DFT results

Q: What does r2SCAN meta-GGA give for tetragonal ordered CdGe<sub>0.5</sub>Si<sub>0.5</sub>P<sub>2</sub> in I-4, tetragonal?
A: The electronic permittivity by r2SCAN is 10.20.

Task: estimate the r2SCAN meta-GGA result for beta-Ti<sub>3</sub>Au in Pm-3n, cubic (spin-restricted).
Answer: shear modulus 77.1 GPa and Young's modulus 197 GPa

Q: What does r²SCAN+rVV10 give for the (101) surface of δ-aluminum hydroxide?
A: The surface energy is 1.1 J/m2.

Task: estimate the r2SCAN meta-GGA result for orthorhombic YVFe<sub>11</sub> in Imm2, orthorhombic.
Answer: largest atomic moment 2.91 μB, magnetisation 1.68 T and size of the spin polarisation at Fermi level 29 %

Q: What does r2SCAN meta-GGA give for tetragonal Mn<sub>2</sub>AlGe in I4mm, tetragonal?
A: The volume is 16 Å³/atom.

Q: What does r2SCAN meta-GGA give for the (11-22) surface of hexagonal Ti<sub>7</sub>Ni<sub>3</sub> in P6<sub>3</sub>mc, hexagonal (spin-restricted)?
A: The surface energy is 2.1 J/m2.

Q: What does r2SCAN meta-GGA give for the (21-34) surface of rhombohedral Lu<sub>3</sub>AlO<sub>6</sub> in R-3, rhombohedral?
A: The surface energy is 1.5 J/m2.

Q: What does HSE06+D3 give for ZrAsS in P4/nmm?
A: The formation energy is -1.4 eV/atom.